Computed values

| formula | space group | case | functional | remark | result |
|---|---|---|---|---|---|
| iridium monosilicide | Pnma, orthorhombic | bound I–vacancy pair, with the vacancy on the Ir site,, I next to 6 Si and 4 Ir, including the vacancy's formation, I taken from I2 gas, removed Ir referred to the pure element | r²SCAN+rVV10 on rescaled r²SCAN geometries | not checked against measurements | energy of solution ΔE$_{sol}$ (ZPE not included) 5.47 eV; solution energy including r2SCAN zero-point energy 5.49 eV |
| interstitially incorporated Co in amorphous Y$_{2}$Si$_{2}$O$_{7}$ | - | charge +2, Fermi level at mid-gap, mean over cells' lowest sites | r²SCAN+rVV10 on r²SCAN geometries | not checked against measurements; a learned potential made the glass | solution energy relative to bulk Co 1.14 eV; solution energy referenced to the isolated Co atom -3.75 eV |
| dipalladium silicide | P$\bar{6}$2m, hexagonal | point defect In$_{Si}$, the lowest of the inequivalent sites, rich limits set by the pure elements or spontaneous vacancies, ignoring other compounds | RPBE on r²SCAN geometries | not checked against measurements | solution energy of In under Pd-rich conditions, relative to bulk In -1.40 eV; solution energy of In under Si-rich conditions, relative to bulk In 0.58 eV |
| amorphous MgSiO3 | - | one Ne atom, at one cell's lowest site, centred 2.7 Å from the nearest atom of the undisturbed glass, closest contact Ne to O 2.83 Å | r²SCAN+rVV10 | not checked against measurements; a learned potential made the glass; bonds of the glass change; counted from a lower form of the glass | gas insertion energy E$_{ins}$ (w.r.t. the free gas, negative for binding) -0.14 eV; ZPE term in the dissolution energy 0.01 eV |
| Ni_i in a-SiCN:H ([H] = 21 at.%) | - | charge +2, Fermi level at mid-gap, mean over cells' lowest sites | r²SCAN+rVV10 on r²SCAN geometries | not checked against measurements; the glass is a bond-switching model; the guest binds to a flaw of the glass in some cells; the glass settled further in some cells | solution energy relative to bulk Ni 2.01 eV; solution energy referenced to the isolated Ni atom -2.84 eV |
| wolfram | Im$\bar{3}$m, cubic | point defect Sb$_{W}$ | DFT-r2SCAN | not checked against measurements | solution energy of Sb relative to bulk Sb 2.09 eV |
| Ni3Si | Pm-3m | interstitial Ru | DFT-r2SCAN | not checked against measurements; it pushes an atom of Ni off its site | solution energy of Ru relative to bulk Ru 4.43 eV |
| niobium disilicide | P6$_{2}$22, hexagonal | point defect Mg$_{Nb}$, rich limits set by the pure elements or spontaneous vacancies, ignoring other compounds | optB86b-vdW on r²SCAN geometries | not checked against measurements | solution energy of Mg under Nb-rich conditions, relative to bulk Mg 2.72 eV; solution energy of Mg under Si-rich conditions, relative to bulk Mg 1.12 eV |
| Ta$_{4}$N$_{5}$ | I4/m, tetragonal | point defect K$_{Ta}$, rich limits set by the pure elements or spontaneous vacancies, ignoring other compounds | PBEsol on r²SCAN geometries | not checked against measurements | solution energy of K under Ta-rich conditions, relative to bulk K 5.60 eV; solution energy of K under N-rich conditions, relative to bulk K 2.77 eV |
| rhodium monosilicide | Pnma, orthorhombic | point defect Hf$_{Rh}$, rich limits set by the pure elements or spontaneous vacancies, ignoring other compounds | optB86b-vdW on r²SCAN geometries | not checked against measurements; may not be converged with the cell's size | solution energy of Hf under Rh-rich conditions, relative to bulk Hf 1.40 eV; solution energy of Hf under Si-rich conditions, relative to bulk Hf -0.17 eV |
| molybdenum hemicarbide | Pbcn, orthorhombic | point defect Sn$_{C}$, rich limits set by the pure elements or spontaneous vacancies, ignoring other compounds | DFT-r2SCAN | not checked against measurements | solution energy of Sn under Mo-rich conditions, relative to bulk Sn 6.87 eV; solution energy of Sn under C-rich conditions, relative to bulk Sn 7.38 eV |
| interstitially incorporated W in amorphous Si$_{2}$N$_{2}$O | - | charge +2, Fermi level at mid-gap, mean over cells' lowest sites | PBEsol on r²SCAN geometries | not checked against measurements; a learned potential made the glass; the guest binds to a flaw of the glass in some cells; this method may prefer other sites | solution energy relative to bulk W 5.05 eV; solution energy referenced to the isolated W atom -4.10 eV |
| interstitially incorporated La in amorphous Al$_{3}$O$_{3}$N | - | charge +2, Fermi level at mid-gap, mean over cells' lowest sites | DD-PBE0 on r²SCAN geometries | not checked against measurements; a learned potential made the glass; charge or spin leaves the guest in some cells; an electronic state is unsure | solution energy referenced to the isolated La atom -5.45 eV |
| dinickel silicide | Pnma, orthorhombic | point defect Cd$_{Ni}$, the lowest of the inequivalent sites | DFT-r2SCAN | not checked against measurements | dissolution energy of Cd with elemental bulk Cd and Ni as reference states 2.71 eV |
| vanadium(III) nitride | P$\bar{6}$m2, hexagonal | point defect Be$_{N}$ | PBEsol on r²SCAN geometries | not checked against measurements; a structure wasn't relaxed in its final electronic state | heat of solution of beryllium (references: bulk Be, N$_{2}$) 6.69 eV |
| interstitially incorporated Ni in amorphous Y$_{2}$O$_{3}$ | - | charge +2, Fermi level at mid-gap, mean over cells' lowest sites | PBEsol on r²SCAN geometries | not checked against measurements; a learned potential made the glass; an electronic state is unsure; the glass settled further in some cells | solution energy relative to bulk Ni 1.60 eV; solution energy referenced to the isolated Ni atom -3.86 eV |
| divanadium nitride | P$\bar{3}$1m, trigonal | point defect Ta$_{V}$, rich limits set by the pure elements or spontaneous vacancies, ignoring other compounds | DFT-r2SCAN | not checked against measurements | solution energy of Ta under V-rich conditions, relative to bulk Ta 0.48 eV; solution energy of Ta under N-rich conditions, relative to bulk Ta -1.16 eV |
| Ti5Si3 | P63/mcm | interstitial He, most stable site, He next to 3 Ti, He taken from He gas | RPBE on rescaled r²SCAN geometries | not checked against measurements | energy of solution ΔE$_{sol}$ (ZPE not included) 2.39 eV; solution energy including r2SCAN zero-point energy 2.47 eV |
| interstitially incorporated Ir in amorphous MgAl$_{2}$O$_{4}$ | - | charge +1, Fermi level at mid-gap, mean over cells' lowest sites | HSE06 on r²SCAN geometries | not checked against measurements; a learned potential made the glass | solution energy referenced to the isolated Ir atom -2.94 eV |
| interstitially incorporated Ir in amorphous Ga$_{2}$O$_{3}$ | - | charge +3, Fermi level at mid-gap, mean over cells' lowest sites | r²SCAN+rVV10 on r²SCAN geometries | not checked against measurements; a learned potential made the glass; the glass settled further in some cells | solution energy relative to bulk Ir 0.98 eV; solution energy referenced to the isolated Ir atom -6.59 eV |
| tantalum(III) nitride | P$\bar{6}$2m, hexagonal | point defect Be$_{Ta}$, the lowest of the inequivalent sites, rich limits set by the pure elements or spontaneous vacancies, ignoring other compounds | optB86b-vdW on r²SCAN geometries | not checked against measurements; may not be converged with the cell's size | solution energy of Be under Ta-rich conditions, relative to bulk Be 2.06 eV; solution energy of Be under N-rich conditions, relative to bulk Be -0.62 eV |
| AlIr | Pm$\bar{3}$m, cubic | point defect Cr$_{Ir}$ | RPBE on r²SCAN geometries | not checked against measurements | dissolution energy of Cr with elemental bulk Cr and Ir as reference states 1.40 eV |
| zirconium(IV) carbide | Fm$\bar{3}$m, cubic | point defect Ta$_{Zr}$, rich limits set by the pure elements or spontaneous vacancies, ignoring other compounds | optB86b-vdW on r²SCAN geometries | not checked against measurements | solution energy of Ta under Zr-rich conditions, relative to bulk Ta -0.57 eV; solution energy of Ta under C-rich conditions, relative to bulk Ta -1.76 eV |
| vanadium metal | Im$\bar{3}$m, cubic | one boron atom captured by a single vacancy, B next to 14 V, including the vacancy's formation, B taken from α-rhombohedral B | PBEsol on rescaled r²SCAN geometries | not checked against measurements; run without spin, though r2SCAN would give the crystal moments | energy of solution ΔE$_{sol}$ (ZPE not included) 0.26 eV |
| Nb$_{4}$N$_{3}$ | I4/mmm, tetragonal | point defect Fe$_{Nb}$, the lowest of the inequivalent sites, rich limits set by the pure elements or spontaneous vacancies, ignoring other compounds | PBEsol on r²SCAN geometries | not checked against measurements | solution energy of Fe under Nb-rich conditions, relative to bulk Fe 2.37 eV; solution energy of Fe under N-rich conditions, relative to bulk Fe 0.34 eV |
| tungsten mononitride | Pm$\bar{3}$m, cubic | bound Br–vacancy pair, with the vacancy on the N site,, Br next to 4 W and 8 N, including the vacancy's formation, Br taken from Br2 gas, removed N referred to the pure element | r²SCAN+rVV10 on rescaled r²SCAN geometries | not checked against measurements; the small cell strains the trapped impurity, raising its energy | energy of solution ΔE$_{sol}$ (ZPE not included) 5.38 eV; solution energy including r2SCAN zero-point energy 5.42 eV |
| interstitially incorporated W in amorphous Zr$_{2}$Al$_{2}$O$_{7}$ | - | charge +5, Fermi level at mid-gap, mean over cells' lowest sites | HSE06 on r²SCAN geometries | not checked against measurements; a learned potential made the glass | solution energy referenced to the isolated W atom -6.99 eV |
| Ta5N6 | P63/mcm | Ir on N's site | RPBE on r²SCAN geometries | not checked against measurements | heat of solution of iridium (references: bulk Ir, N$_{2}$) 3.94 eV |
| extra Y atom in organosilicate glass (SiCOH) with one methyl group to each Si | - | charge 0, mean over cells' lowest sites | HSE06 on r²SCAN geometries | not checked against measurements; the glass is a bond-switching model | solution energy referenced to the isolated Y atom -2.78 eV |
| ruthenium monosilicide | Pm$\bar{3}$m, cubic | point defect Ni$_{Si}$, rich limits set by the pure elements or spontaneous vacancies, ignoring other compounds | DFT-r2SCAN | not checked against measurements; may not be converged with the cell's size | solution energy of Ni under Ru-rich conditions, relative to bulk Ni 0.49 eV; solution energy of Ni under Si-rich conditions, relative to bulk Ni 0.76 eV |
| one additional Ti atom in an amorphous SiOₓ network with x = 1.5 | - | charge +1, Fermi level at mid-gap, mean over cells' lowest sites | DFT-r2SCAN | not checked against measurements; the glass is a bond-switching model; charge or spin leaves the guest in some cells; the glass settled further in some cells | solution energy relative to bulk Ti 1.69 eV; solution energy referenced to the isolated Ti atom -2.95 eV |
| ZrSi2 | Cmcm | Ni on Si's site, the lowest of the inequivalent sites | PBEsol on r²SCAN geometries | not checked against measurements | dissolution energy of Ni with elemental bulk Ni and Si as reference states 0.07 eV |